DFT results

Crystal, System, Theory, Remark, Ru 3d5/2 relative binding energy (substrate line set to zero) [eV]
bare (110) face of RuAl, "surface Ru atom (bonded to 6 Al and 4 Ru, and to O and Si of the adsorbate; 0.2 Å above the adsorbate-free surface's top heavy atom) beside reacted Si(OEt)4 (split into C6H15O3Si (on Al and Ru) and C2H5O (on Al and Ru)), at a coverage of 1.00/nm²", RPBE ΔSCF on r2SCAN+rVV10 geometries, "its lab check passed, but had no case like this; other products may be lower", 0.31